DFT results

compound; space group; system; theory; remark; result
Pt3Ni; P-6m2; -; GGA-PBEsol; -; "D(E) averaged from about 0.4 eV below to about 0.4 eV above E_F 1.560 states/eV per atom; degree of spin polarisation around E_F -37.14 %; largest local spin magnetic moment μ_spin 0.877 Bohr magnetons"
Hf2Zn; I4/mmm; Zr-on-Hf substitution (Zr_Hf), 1 in 18; AM05; -; D(E) averaged from about 0.4 eV below to about 0.4 eV above E_F 0.743 states/eV per atom
Co5Al3Ga3; Imm2; -; GGA-PBEsol; -; "D(E) averaged from about 0.4 eV below to about 0.4 eV above E_F 0.499 states/eV per atom; mixing energy relative to Co5Ga6 and Co5Al6 in the Immm structure -7.373 meV atom⁻¹"
LaYAuSi3; Fmmm; -; HISS+SOC; -; D(E) averaged from about 0.4 eV below to about 0.4 eV above E_F 0.262 states/eV per atom
MgIn9Ga2; P4/mmm; Tl substituting for Ga, 1 in 4; r2SCAN+D3(BJ); -; D(E) averaged from about 0.4 eV below to about 0.4 eV above E_F 0.388 states/eV per atom
Ba2Au3Si; Pmm2; neutral O interstitial (O_i), 24-atom cell; r²SCAN; -; D(E) averaged from about 0.4 eV below to about 0.4 eV above E_F 0.385 states/eV per atom
Mg3ZnIn; C2/m; -; DFT-LDA; -; D(E) averaged from about 0.4 eV below to about 0.4 eV above E_F 0.383 states/eV per atom
La2Ir5B4; Fmmm; -; r²SCAN; -; D(E) averaged from about 0.4 eV below to about 0.4 eV above E_F 0.249 states/eV per atom
Cr8Rh; I4/mmm; -; HSE; -; D(E) averaged from about 0.4 eV below to about 0.4 eV above E_F 0.606 states/eV per atom
4H-Ag; -; W substitutional (W_Ag) (site 1 of 2), 1 in 36; r2SCAN+rVV10+SOC; doubtful; D(E) averaged from about 0.4 eV below to about 0.4 eV above E_F 0.329 states/eV per atom
CrFe2AlC; P4/mmm; -; HSE12; -; "D(E) averaged from about 0.4 eV below to about 0.4 eV above E_F 0.268 states/eV per atom; degree of spin polarisation around E_F -17.13 %; largest local spin magnetic moment μ_spin 2.582 Bohr magnetons"
Hf2Cu3Ga; Fmmm; -; DFT-LDA; -; D(E) averaged from about 0.4 eV below to about 0.4 eV above E_F 0.689 states/eV per atom
Ti8ZnSb2; P-1; neutral Ti monovacancy (V_Ti) (site 2 of 4), 33-atom cell; r2SCAN+SOC; doubtful: the average over energy may be far from the value at the Fermi level itself, and can even change the other way; D(E) averaged from about 0.4 eV below to about 0.4 eV above E_F 1.048 states/eV per atom
CsCl-type PdCu; -; -; DFT-LDA; doubtful: the average over energy may be far from the value at the Fermi level itself, and can even change the other way; D(E) averaged from about 0.4 eV below to about 0.4 eV above E_F 1.089 states/eV per atom
BaIrSnGe; P4/nmm; Pd-on-Ir substitution (Pd_Ir), 1 in 8; HSE; -; D(E) averaged from about 0.4 eV below to about 0.4 eV above E_F 0.383 states/eV per atom
NbRuCoNi; Pmmm; neutral Nb-on-Co antisite (Nb_Co), 32-atom cell; r²SCAN; -; "D(E) averaged from about 0.4 eV below to about 0.4 eV above E_F 0.668 states/eV per atom; degree of spin polarisation around E_F -14.29 %; net spin magnetization integrated over the cell 8.311 Bohr magnetons; largest local spin magnetic moment μ_spin 1.444 Bohr magnetons"